First-principles data

Compound	Space group	System	Theory	Remark	Result
lanthanum(III) sulfide (La₂S₃)	Pnma, #62	-	a photodiode's simulation (drift-diffusion, with HSE06's gap and AMSET on r2SCAN's bands)	-	photodiode f_3dB 0.98 GHz; η × f_3dB 0.03 GHz; J_sat 272.1 A/cm²; quantum efficiency η at λ = 670 nm 3 %
Ca2HfO4	Pbca	wavelength: 165, thickness: 2000, diameter: 50, bias: 3, gap: HSE06, bands: semilocal	a photodiode's simulation (drift-diffusion, with HSE06's gap and AMSET on r2SCAN's bands)	-	photodiode f_3dB 2.14 GHz; quantum efficiency η at λ = 165 nm 100 %; η × f_3dB 2.14 GHz; J_sat 291.8 A/cm²
NaInP₂Se₆	Fdd2, #43	wavelength: 213, thickness: 1000, diameter: 30, bias: 2, gap: HSE06, bands: semilocal	a photodiode's simulation (drift-diffusion, with HSE06's gap and AMSET on r2SCAN's bands)	-	photodiode f_3dB 1.79 GHz; quantum efficiency η at λ = 213 nm 100 %; η × f_3dB 1.79 GHz; J_sat 121.6 A/cm²
KSc(SO4)2	C2/m	-	a photodiode's simulation (drift-diffusion, with HSE06's gap and AMSET on r2SCAN's bands)	for evenly absorbed light, since the calculation absorbs none	photodiode f_3dB 0.20 GHz; J_sat 56.3 A/cm²
wurtz-stannite AgCd₂GaS₄	-	wavelength: 513, thickness: 500, diameter: 20, bias: 1.2, gap: HSE06, bands: semilocal	a photodiode's simulation (drift-diffusion, with HSE06's gap and AMSET on r2SCAN's bands)	-	photodiode f_3dB 14.84 GHz; quantum efficiency η at λ = 513 nm 76 %; η × f_3dB 11.27 GHz; J_sat 3883.1 A/cm²